C₁₂H₁₄N₄O₄ [#2] by r2SCAN+rVV10 => n-type DOS effective mass 6.7 m_0, effective density of states for electrons at T = 300 K 4.4e+20 cm⁻³, energy distance from the lowest conduction band to the next 0.00 eV, effective mass of holes 9.2 m_0, density-of-states mass m_d* for holes 9.1 m_0, valence band effective density of states N_v at 300 K 6.9e+20 cm⁻³
MgMn2(PO4)2 [Amm2] by r2SCAN+U => n-type DOS effective mass 0.47 m_0, effective density of states for electrons at T = 300 K 8e+18 cm⁻³, ΔE to next CB (same spin) 1.23 eV, effective mass of holes 6.3 m_0, density-of-states mass m_d* for holes 12 m_0, valence band effective density of states N_v at 300 K 1e+21 cm⁻³
CsVMoO₆ [#143] by DFT (r2SCAN) => n-type DOS effective mass 8.7 m_0, effective density of states for electrons at T = 300 K 6.4e+20 cm⁻³, energy distance from the lowest conduction band to the next 0.24 eV, effective mass of holes 4.5 m_0, density-of-states mass m_d* for holes 5.8 m_0, valence band effective density of states N_v at 300 K 3.5e+20 cm⁻³
CaNiMnO(PO₄)₂ [#62] by r2SCAN+U => n-type DOS effective mass 1.5 m_0, effective density of states for electrons at T = 300 K 4.8e+19 cm⁻³, ΔE to next CB (same spin) 0.00 eV, energy separation to the opposite-spin conduction band minimum 1.70 eV, effective mass of holes 14 m_0, density-of-states mass m_d* for holes 8.7 m_0
WMo₂S₆ [#187] by r2SCAN+rVV10 => n-type DOS effective mass 2.7 m_0, effective density of states for electrons at T = 300 K 1.1e+20 cm⁻³, energy distance from the lowest conduction band to the next 0.00 eV, effective mass of holes 0.98 m_0, density-of-states mass m_d* for holes 0.92 m_0, valence band effective density of states N_v at 300 K 2.2e+19 cm⁻³
Ag₃(PF₆)F₂ [#21] by r2SCAN+rVV10 => n-type DOS effective mass 0.80 m_0, effective density of states for electrons at T = 300 K 1.8e+19 cm⁻³, energy distance from the lowest conduction band to the next 2.04 eV, effective mass of holes 9.5 m_0, density-of-states mass m_d* for holes 10 m_0, valence band effective density of states N_v at 300 K 7.9e+20 cm⁻³
K₄BaV₂S₈ [#72] by r2SCAN+rVV10 => n-type DOS effective mass 4.9 m_0, effective density of states for electrons at T = 300 K 2.7e+20 cm⁻³, energy distance from the lowest conduction band to the next 0.01 eV, effective mass of holes 2.0 m_0, density-of-states mass m_d* for holes 3.7 m_0, valence band effective density of states N_v at 300 K 1.8e+20 cm⁻³
CuAlSnSe₄ [#74] by DFT (r2SCAN) => n-type DOS effective mass 0.20 m_0, effective density of states for electrons at T = 300 K 2.2e+18 cm⁻³, energy distance from the lowest conduction band to the next 0.04 eV, effective mass of holes 0.67 m_0, density-of-states mass m_d* for holes 4.2 m_0, valence band effective density of states N_v at 300 K 2.2e+20 cm⁻³
α-LiUO₂(AsO₄) by DFT (r2SCAN) => n-type DOS effective mass 22 m_0, effective density of states for electrons at T = 300 K 2.6e+21 cm⁻³, energy distance from the lowest conduction band to the next 0.05 eV, effective mass of holes 22 m_0, density-of-states mass m_d* for holes 11 m_0, valence band effective density of states N_v at 300 K 9.6e+20 cm⁻³
NaLa₂BiO₆ [#14] by DFT (r2SCAN) => n-type DOS effective mass 1.1 m_0, effective density of states for electrons at T = 300 K 2.9e+19 cm⁻³, energy distance from the lowest conduction band to the next 0.21 eV, effective mass of holes 4.0 m_0, density-of-states mass m_d* for holes 11 m_0, valence band effective density of states N_v at 300 K 8.8e+20 cm⁻³
KIrAsO6 [P312] by DFT (r2SCAN) => n-type DOS effective mass 2.3 m_0, effective density of states for electrons at T = 300 K 8.6e+19 cm⁻³, ΔE to next CB (same spin) 0.56 eV, effective mass of holes 7.9 m_0, density-of-states mass m_d* for holes 10 m_0, valence band effective density of states N_v at 300 K 8.3e+20 cm⁻³
SrCd(OH)2Cl2 [P3m1] by r2SCAN+rVV10 => n-type DOS effective mass 0.47 m_0, effective density of states for electrons at T = 300 K 8e+18 cm⁻³, energy distance from the lowest conduction band to the next 2.59 eV, effective mass of holes 4.1 m_0, density-of-states mass m_d* for holes 13 m_0, valence band effective density of states N_v at 300 K 1.2e+21 cm⁻³
Li₃GaRh₂O₆ [#12] by DFT (r2SCAN) => n-type DOS effective mass 5.0 m_0, effective density of states for electrons at T = 300 K 2.8e+20 cm⁻³, energy distance from the lowest conduction band to the next 0.26 eV, effective mass of holes 4.7 m_0, density-of-states mass m_d* for holes 16 m_0, valence band effective density of states N_v at 300 K 1.5e+21 cm⁻³
Fr₃NbTeS₃ [#160] by r2SCAN+rVV10 => n-type DOS effective mass 2.0 m_0, effective density of states for electrons at T = 300 K 7.2e+19 cm⁻³, energy distance from the lowest conduction band to the next 0.00 eV, effective mass of holes 14 m_0, density-of-states mass m_d* for holes 16 m_0, valence band effective density of states N_v at 300 K 1.6e+21 cm⁻³
Ag₂MgSnSe₄ [#82] by r2SCAN+rVV10 => n-type DOS effective mass 0.12 m_0, effective density of states for electrons at T = 300 K 1.1e+18 cm⁻³, energy distance from the lowest conduction band to the next 1.81 eV, effective mass of holes 0.75 m_0, density-of-states mass m_d* for holes 0.84 m_0, valence band effective density of states N_v at 300 K 1.9e+19 cm⁻³
ScAsO4 [Cmcm] by DFT (r2SCAN) => n-type DOS effective mass 0.86 m_0, effective density of states for electrons at T = 300 K 2e+19 cm⁻³, energy distance from the lowest conduction band to the next 1.15 eV, effective mass of holes 2.6 m_0, density-of-states mass m_d* for holes 4.0 m_0, valence band effective density of states N_v at 300 K 2e+20 cm⁻³
Li₂HgGa₂Cl₆ [#2] by r2SCAN+rVV10 => n-type DOS effective mass 2.0 m_0, effective density of states for electrons at T = 300 K 7.1e+19 cm⁻³, energy distance from the lowest conduction band to the next 0.86 eV, effective mass of holes 2.9 m_0, density-of-states mass m_d* for holes 3.1 m_0, valence band effective density of states N_v at 300 K 1.4e+20 cm⁻³
NaCuCdF6 [P-31c] by DFT (r2SCAN) => n-type DOS effective mass 23 m_0, effective density of states for electrons at T = 300 K 2.8e+21 cm⁻³, ΔE to next CB (same spin) 0.00 eV, energy separation to the opposite-spin conduction band minimum 3.32 eV, effective mass of holes 24 m_0, density-of-states mass m_d* for holes 15 m_0
NaMgNiAtO₆ [#149] by r2SCAN+U => n-type DOS effective mass 0.85 m_0, effective density of states for electrons at T = 300 K 2e+19 cm⁻³, ΔE to next CB (same spin) 0.47 eV, effective mass of holes 9.2 m_0, density-of-states mass m_d* for holes 10 m_0, valence band effective density of states N_v at 300 K 8.3e+20 cm⁻³
Cs₂U₃RuO₁₂ [#166] by DFT (r2SCAN) => n-type DOS effective mass 7.1 m_0, effective density of states for electrons at T = 300 K 4.8e+20 cm⁻³, ΔE to next CB (same spin) 0.02 eV, effective mass of holes 3.9 m_0, density-of-states mass m_d* for holes 6.6 m_0, valence band effective density of states N_v at 300 K 4.2e+20 cm⁻³
GaAl(BO₃)₂ [#148] by DFT (r2SCAN) => n-type DOS effective mass 1.3 m_0, effective density of states for electrons at T = 300 K 3.6e+19 cm⁻³, energy distance from the lowest conduction band to the next 1.26 eV, effective mass of holes 2.1 m_0, density-of-states mass m_d* for holes 4.5 m_0, valence band effective density of states N_v at 300 K 2.4e+20 cm⁻³
Cs₂LiCaBr₅ [#36] by r2SCAN+rVV10 => n-type DOS effective mass 1.6 m_0, effective density of states for electrons at T = 300 K 5e+19 cm⁻³, energy distance from the lowest conduction band to the next 0.00 eV, effective mass of holes 5.1 m_0, density-of-states mass m_d* for holes 6.2 m_0, valence band effective density of states N_v at 300 K 3.8e+20 cm⁻³
CoV3O8 [Iba2] by r2SCAN+U => n-type DOS effective mass 4.4 m_0, effective density of states for electrons at T = 300 K 2.3e+20 cm⁻³, ΔE to next CB (same spin) 0.04 eV, effective mass of holes 12 m_0, density-of-states mass m_d* for holes 11 m_0, valence band effective density of states N_v at 300 K 8.9e+20 cm⁻³
EuFeOSe [Cmc21] by DFT (r2SCAN) => n-type DOS effective mass 2.5 m_0, effective density of states for electrons at T = 300 K 9.7e+19 cm⁻³, ΔE to next CB (same spin) 0.00 eV, effective mass of holes 36 m_0, density-of-states mass m_d* for holes 27 m_0, valence band effective density of states N_v at 300 K 3.6e+21 cm⁻³
K₃Ba₂AmO₆ [#12] by DFT (r2SCAN) => n-type DOS effective mass 7.3 m_0, effective density of states for electrons at T = 300 K 4.9e+20 cm⁻³, ΔE to next CB (same spin) 0.01 eV, energy separation to the opposite-spin conduction band minimum 1.65 eV, effective mass of holes 7.4 m_0, density-of-states mass m_d* for holes 9.1 m_0
C₃H₃NO₂S₂ [#14] by r2SCAN+rVV10 => n-type DOS effective mass 13 m_0, effective density of states for electrons at T = 300 K 1.2e+21 cm⁻³, energy distance from the lowest conduction band to the next 0.00 eV, effective mass of holes 3.4 m_0, density-of-states mass m_d* for holes 5.9 m_0, valence band effective density of states N_v at 300 K 3.6e+20 cm⁻³
Rb₂KRuOF₅ [#107] by DFT (r2SCAN) => n-type DOS effective mass 26 m_0, effective density of states for electrons at T = 300 K 3.3e+21 cm⁻³, ΔE to next CB (same spin) 0.00 eV, effective mass of holes 19 m_0, density-of-states mass m_d* for holes 12 m_0, valence band effective density of states N_v at 300 K 1.1e+21 cm⁻³
BaMnCl₅ [#9] by r2SCAN+U+rVV10 => n-type DOS effective mass 11 m_0, effective density of states for electrons at T = 300 K 8.7e+20 cm⁻³, ΔE to next CB (same spin) 0.00 eV, effective mass of holes 3.0 m_0, density-of-states mass m_d* for holes 7.2 m_0, valence band effective density of states N_v at 300 K 4.9e+20 cm⁻³
double perovskite Sr₂LuTaO₆ by DFT (r2SCAN) => n-type DOS effective mass 0.90 m_0, effective density of states for electrons at T = 300 K 2.1e+19 cm⁻³, energy distance from the lowest conduction band to the next 0.03 eV, effective mass of holes 2.4 m_0, density-of-states mass m_d* for holes 3.3 m_0, valence band effective density of states N_v at 300 K 1.5e+20 cm⁻³
K₃CrO₄ [#42] by r2SCAN+U => n-type DOS effective mass 7.3 m_0, effective density of states for electrons at T = 300 K 4.9e+20 cm⁻³, ΔE to next CB (same spin) 0.85 eV, effective mass of holes 13 m_0, density-of-states mass m_d* for holes 11 m_0, valence band effective density of states N_v at 300 K 9.1e+20 cm⁻³
Sr₄Ti₃VO₁₂ [#139] by r2SCAN+U => n-type DOS effective mass 1.7 m_0, effective density of states for electrons at T = 300 K 5.5e+19 cm⁻³, ΔE to next CB (same spin) 0.00 eV, effective mass of holes 6.3 m_0, density-of-states mass m_d* for holes 11 m_0, valence band effective density of states N_v at 300 K 8.8e+20 cm⁻³
Si₅H₈Cl₄ [#82] by r2SCAN+rVV10 => n-type DOS effective mass 0.95 m_0, effective density of states for electrons at T = 300 K 2.3e+19 cm⁻³, energy distance from the lowest conduction band to the next 0.81 eV, effective mass of holes 1.4 m_0, density-of-states mass m_d* for holes 3.6 m_0, valence band effective density of states N_v at 300 K 1.7e+20 cm⁻³